low-density amorphous InGaZnO4 (5.24 g/cm³), In atom (bonded to 6 O; 3.83 Å from the defect) at interstitial H (charge +1; as a hydroxyl; nearest metals Ga at 2.5 Å, Ga at 2.6 Å, Zn at 2.6 Å, In at 2.7 Å and Ga at 2.9 Å) by r²SCAN (remark: such values missed their lab check, which had only other elements; a learned potential made the glass) -> quadrupole coupling constant C_Q of ¹¹⁵In 246 MHz, asymmetry parameter of the nuclear quadrupole interaction 0.38